[r2SCAN meta-GGA] Ta-Rh compound TaRh2 in I41/amd: CIELAB lightness L* = 83, color coordinate a* = 1, color parameter b* = 2, chroma in the CIE L*a*b* colour space = 2
[r2SCAN meta-GGA] Nb-Mo-Ru compound NbMoRu in P4/nmm: plasma frequency ωp = 4.59 eV, RMS Fermi velocity = 4.45 ×10⁵ m/s, bulk resistivity × electron mean free path = 11.3 ×10⁻¹⁶ Ω m², minimum unscreened plasma frequency = 4.21 eV, ωp,max = 4.76 eV, ρ0λ along the best axis = 10.2 ×10⁻¹⁶ Ω m²
[r2SCAN meta-GGA] Ti-Pd-Al compound TiPd6Al2 in C2/m: formation energy from the elements = -0.70 eV/atom
[r2SCAN meta-GGA] NaLiYb2F8 (sodium lithium ytterbium fluoride) in Cmcm: average Bader charge of Na = 0.91 e, average Bader charge of Li = 0.92 e, average Bader charge of Yb = 2.36 e, average Bader charge of F = -0.82 e
[r2SCAN meta-GGA] Pd6PtAg in P4/mmm: average Bader charge of Pd = 0.01 e, average Bader charge of Pt = -0.19 e, average Bader charge of Ag = 0.13 e
[r2SCAN meta-GGA] Cu-Au-Ga compound CuAu5Ga4 in C2/m: volume per atom = 17.7 Å³/atom
[r2SCAN meta-GGA] α-sodium orthophosphate: per-atom electron population of the occupied P(3p) states = 1.1, P 3p-band center vs. VBM (occupied states) = -4.44 eV, per-atom electron population of the occupied O(2p) states = 5.2, O 2p-band center vs. VBM (occupied states) = -2.10 eV
[r2SCAN meta-GGA] Ti-Au-Zn compound TiAuZn in P63/mmc: incompressibility = 133 GPa